According to hybrid DFT (HSE06), Au2ZnSnSTe3 (#8) (remark: doubtful) has a calculated E_gap of 0.36 eV.
At the hybrid DFT (HSE06) level, manganese gallium silicide (Mn2GaSi) (#123) (in the Mn2AlSi lattice) shows a calculated E_gap of 0.00 eV.
According to SG4, PtZn2Al intermetallic (#59) has a calculated E_gap of 0.00 eV.
According to WC, VCo intermetallic (#65) has a calculated E_gap of 0.00 eV.
According to r²SCANh, Sn2F3Br (#63) has a calculated E_gap of 3.38 eV.
According to hybrid DFT (HSE06), tin molybdenum sulfide (SnMoS4) (#8) (in the SnMoSe4 lattice) has a calculated E_gap of 0.00 eV.
At the DFT (r2SCAN) level, sodium iridium selenide (NaIrSe2) (#164) shows a calculated E_gap of 1.10 eV.
At the HSE03 level, ordered In0.25Al0.75N (#156) shows a calculated E_gap of 2.35 eV.